Computed values

PET-OMat-S+D3(BJ) (machine-learned potential) run on CuPt-ordered InAlP2 (R3m, rhombohedral), under biaxial strain of -1% in the (0001) plane finished: energy relative to the unstrained structure = 2.065 meV/atom, average in-plane stress (tensile positive) = -1.527 GPa
r²SCAN run on Hg2Zn2Se3Te (Cm, monoclinic), (001) biaxial strain, ε_∥ = +2.4%, ε_⊥ = 0 finished: energy relative to the unstrained structure = 11.24 meV/atom, average in-plane stress (tensile positive) = 2.596 GPa
GGA-PBEsol run on Cd4HgS3Te2 (R3m, rhombohedral), +2.25% [11-20]/[1-100] shear strain finished: energy relative to the unstrained structure = 0.634 meV/atom, shear stress σ_s = 0.358 GPa
PET-OMat-S (machine-learned potential) run on V2GaC MAX phase, +2.4% strain applied along the [11-20] axis finished: energy relative to the unstrained structure = 5.283 meV/atom, applied uniaxial stress (σ > 0 for tension) = 5.709 GPa
r²SCAN run on alpha-AgAlO2, ε = -2.25% along [1-100], all other strain components zero finished: energy relative to the unstrained structure = 6.166 meV/atom, applied uniaxial stress (σ > 0 for tension) = -7.800 GPa
r²SCAN run on stannite Cu2ZnSiTe4 (I-42m, tetragonal), +0.75% strain applied along the [110] axis finished: energy relative to the unstrained structure = 0.341 meV/atom, applied uniaxial stress (σ > 0 for tension) = 0.548 GPa
rev-vdW-DF2 run on cesium silver rhodium fluoride (CsAg2RhF6) (R-3, rhombohedral), +1.6% strain applied along the [11-20] axis finished: energy relative to the unstrained structure = 0.865 meV/atom, applied uniaxial stress (σ > 0 for tension) = 0.449 GPa
LDA run on chalcopyrite ZnGeAs2 (I-42d), +1.2% biaxial strain in the (110) plane finished: energy relative to the unstrained structure = 2.909 meV/atom, average in-plane stress (tensile positive) = 1.815 GPa
r2SCAN+SOC run on silver mercury tin sulfide (Ag2HgSnS4) (I-42m, tetragonal), ε = +1% along [001], all other strain components zero finished: energy relative to the unstrained structure = 0.547 meV/atom, applied uniaxial stress (σ > 0 for tension) = 0.707 GPa
PET-OMAD-S (machine-learned potential) run on ZnIn4N4S (R3m, rhombohedral), under biaxial strain of -1% in the (0001) plane finished: energy relative to the unstrained structure = 2.424 meV/atom, average in-plane stress (tensile positive) = -2.427 GPa
GGA-PBEsol run on intermetallic RuIn3 (P42/mnm, tetragonal), +1.2% [001]/[110] shear strain finished: energy relative to the unstrained structure = 0.668 meV/atom, shear stress σ_s = 0.809 GPa
PET-OMAD-S (machine-learned potential) run on marcasite-type RuN2, +4.5% strain applied along the [001] axis finished: energy relative to the unstrained structure = 14.71 meV/atom, applied uniaxial stress (σ > 0 for tension) = 11.45 GPa